PET-MAD-S 1.6 (machine-learned potential) gives the (11-20) surface of Cd2SSe (R3m) (6.4 Å film) a surface energy γ of 0.4 J/m2. DFT (PBEsol) predicts that the (100) face of MgPb (C2/m, No. 12) (16.4 Å thin film) (remark: doubtful) has a D(E) averaged from about 0.2 eV below to about 0.2 eV above EF of 0.414 states/eV per atom. As measured, bulk Sb2Se3 (orthorhombic, Pnma) has a band gap of 1.2 eV. HSE06@PBE gives a two-dimensional structure of antimonselite (Sb2Se3) (thickness of 2 layers) a calculated band gap of 1.2 eV. rSCAN gives the (11-20) face of GaAs (P6_3/mmc, No. 194) (7.5 Å thin film) a D(E) averaged from about 0.4 eV below to about 0.4 eV above EF of 0.393 states/eV per atom. DFT (PBE) predicts that In2Ga2AlAs5 (R3m, No. 160) has a lowest zone-centre optic mode frequency (negative when imaginary) of 35.32 1/cm. DFT (PBEsol) predicts that the (11-20) surface of NaSnN (P63mc) (5.0 Å film) has a surface energy γ of 0.9 J/m2. r2SCAN+D3(BJ)-ATM predicts that a Ge_Sb center in orthorhombic ZnSb (1-in-16 replacement) (remark: doubtful: it includes the strain energy of another functional's geometry) has a substitutional energy of 0.8 eV. r2SCAN meta-GGA gives the (010) face of Ta2NbP3 (Amm2, No. 38) (8.2 Å thin film) (remark: doubtful: the cell's symmetry or starting geometry may have kept it from a lower structure) a work function Φ of 4.1 eV. PBEsol+SOC predicts that the (100) face of orthorhombic NiGe (7.9 Å thin film) has a D(E) averaged from about 0.2 eV below to about 0.2 eV above EF of 0.536 states/eV per atom. PBE+D3(BJ) gives a two-dimensional structure of MoW3S8 (R3m, No. 160) (layer number N = 1) an electron effective mass m* of 0.42 m_0. r2SCAN+rVV10 predicts that Ga2Te2S (Cc) has an arithmetic mean of the Voigt and Reuss shear moduli of 15.63 GPa, a Young's modulus (Voigt–Reuss–Hill average) of 40.26 GPa, a highest Γ-point phonon frequency of the simulation cell of 325.6 1/cm, an isotropic Poisson ratio (VRH) of 0.288, a polycrystalline longitudinal sound velocity of 3.259 km s⁻¹ and a transverse sound velocity vt of the polycrystalline aggregate of 1.779 km s⁻¹. DFT (PBEsol) predicts that the (0001) surface of Ag3Cd (P63/mmc) (7.1 Å film) has a surface energy γ of 0.9 J/m2. rev-vdW-DF2 predicts that a neutral As interstitial in LaOs4As12 (Im-3) (34-atom cell, from the pure elements) (remark: doubtful: it includes the strain energy of another functional's geometry) has a ΔEf of 3.5 eV. MACE-MPA-0 (machine-learned potential) predicts that LiPbOI (C2/m, No. 12) has a bulk modulus of 18 GPa. r2SCAN meta-GGA gives Hf2Ti3MoN6 (Cm, No. 8) an atomic volume of 10 Å3/atom. Experimentally, La2O3 (P-3m1) has an electron affinity of 1.9 eV. DFT (PBEsol) gives the (11-20) surface of hexagonal La2O3 (P-3m1) (9.8 Å film) an E_vac − E_CBM of 1.2 eV. LAK gives Al2AsP (P2_1/m, No. 11) a formation energy per atom of -0.4 eV atom⁻¹. r2SCAN meta-GGA gives a Ge_N center (site 3 of 3) in Sc4AlN5 (Immm, No. 71) (x_Ge = 20%) a calculated E_gap (HOMO-LUMO) of 0.000 eV. SevenNet-l3i5 (machine-learned potential) gives a sheet of Ga2PBr a formation energy per atom of -0.4 eV atom⁻¹. r2SCAN meta-GGA predicts that AlAg (P4/mmm, No. 123) has a cell length a of 2.840 Å and a c of 12.30 Å. DFT (PBEsol) predicts that a v_S× center in LiSbS2 (C2/c, No. 15) (supercell size: 32 atoms) has an average outward displacement of the defect's nearest neighbors of 0.029 Å and a maximum atomic displacement in the host lattice of 0.419 Å. HSE06@PBE gives the (010) surface of AlBN2 (Cm) (4.0 Å film) an E_vac − E_CBM of 3.2 eV. WC predicts that the (11-20) face of InGaNAs (R3m, No. 160) (7.6 Å thin film) has a calculated band gap of 0.5 eV. PET-OMAD-S (machine-learned potential) gives a v_W× center (next to 8 W) in Nb2W3 (I4/mmm, No. 139) (supercell size: 25 atoms, chemical potential limit: W-rich) a ΔEf of 4.1 eV. DFT (PBE) gives chalcopyrite CdSiAs2 an atomic volume of 25 Å3/atom. DFT (PBEsol) gives the (100) face of HfZrAu4 (C2/m, No. 12) (13.1 Å thin film) a D(E) averaged from about 0.2 eV below to about 0.2 eV above EF of 0.823 states/eV per atom. SevenNet-l3i5 (machine-learned potential) predicts that a Ta_Sr center in SrGa2 (P6/mmm, No. 191) (1-in-8 replacement) (remark: doubtful: it relaxed to a cell whose proportions differ from the given one's by over 8%) has a substitutional energy of 2.6 eV. DFT (PBEsol) predicts that a K_i× center in K2AlF5 (P4/mmm, No. 123) (supercell size: 32 atoms) (remark: doubtful) has a net spin magnetization integrated over the cell of 0.111 μ_B and a largest atomic spin magnetic moment of 0.001 μ_B. PET-MAD-S 1.6 (machine-learned potential) predicts that a Li_i× center in CdMg4SeTe4 (R-3m, No. 166) (30-atom cell, chemical potentials of the pure elements) has a ΔEf of -0.7 eV. DFT (PBE) gives the (100) face of BaRhAgAs2 (I-4m2, No. 119) (6.7 Å thin film) a D(E) averaged from about 0.2 eV below to about 0.2 eV above EF of 0.459 states/eV per atom. DFT-LDA gives CsK (Pm-3m, No. 221) (remark: doubtful: it includes the strain energy of another functional's geometry) a mixing enthalpy (reference states: Cs and K, both in space group Im-3m) of 2.859 meV atom⁻¹. DFT (PBEsol) gives a H_i× center in β-MoB2 (supercell size: 24 atoms, chemical potential limit: Mo-rich) a ΔEf of 0.8 eV.